Q: What does r2SCAN+rVV10 give for Pb4SeTe3 [P4/mmm] ((110) biaxial strain, ε = +3%)?
A: The E(ε) − E(0) is 21.66 meV per atom and the average in-plane stress (tensile positive) is 3.268 GPa.

Task: estimate the LDA result for LaNiO2 [P4/mmm].
Answer: density of states N(E) averaged over approximately EF ± 0.4 eV 0.346 states/eV per atom and largest atomic spin magnetic moment 0.000 μ_B

Task: estimate the SG4 result for Hf2O6PbSr [Imm2].
Answer: me* 0.46 m_e

Task: estimate the PBEsol result for CsRb2KS2 [P-4m2] (+3.6% uniaxial strain along [100], other dimensions held) (remark: without LO-TO splitting).
Answer: highest Γ-point phonon frequency 170 cm^-1